Compound	Space group	Case	measured	Theory	Remark	Result
W2Co3Ni3	R32	+0.75% biaxial strain in the (0001) plane	-	EAM (force field)	-	energy relative to the unstrained structure 1.229 meV atom⁻¹; mean in-plane stress σ_∥ (positive = tensile) 2.066 GPa
NbMoAs₄	P2/m	+2.25% shear, axes [010] and [001]	-	GGA-PBEsol	-	density of states within about 0.4 eV of the Fermi energy 0.359 states/eV per atom; energy relative to the unstrained structure 3.230 meV atom⁻¹; shear stress σ_s 2.685 GPa
AuNCO	R3̄	-	-	OFR2	-	calculated E_g^dir 1.905 eV
Cs₂AlGaC₄O₁₂	P1̄	[100] axis strained uniaxially by -2%	-	DFT-LDA	-	calculated E_g^dir 4.096 eV
KZnN₃O₆	R3	in the KCdN₃O₆ lattice	-	GGA-PBEsol	-	calculated E_g^dir 2.249 eV
AlW₃	Immm	-	-	MS1	-	density of states within about 0.2 eV of the Fermi energy 0.638 states/eV per atom; avg. Fermi velocity v_F 4.231 10⁵ m/s
KTaF₆	R3̄m	-	-	GGA-PBEsol	doubtful	hole effective mass (harmonic mean over directions) 5.112 m₀
Ca₂VO₄	I4̄2d	collinear AFM, moments changing sign from one (001) plane to the next	-	PBEsol+U	-	largest single-site spin moment (m_max) 0.925 Bohr magnetons
MgScAl₆	P4/mmm	ε_biax = -0.5% in the (001) plane	-	WC	-	density of states within about 0.2 eV of the Fermi energy 0.396 states/eV per atom
Sn₃Pb₃STe₅	Cm	-	-	N12	-	calculated VBM–CBM gap 0.34 eV
In₇GaP₅Sb₃	R3m	-	-	r2SCAN meta-GGA	-	ρ 5.100 g cm⁻³; mean nearest-neighbour distance 2.572 angstrom; unit cell dimension a 4.307 angstrom; lattice parameter c 84.75 angstrom; average P-site bond length (4 nearest neighbors) 2.587 angstrom
FePt₃	I4/mmm	ε_biax = +0.75% in the (001) plane	unstrained FePt3 (disordered, Fm-3m): saturation moment per atom = 1 μB (disordered by plastic deformation, 24.9 at.% Fe)	GGA-PBEsol	-	total magnetic moment per atom 0.94 μB/atom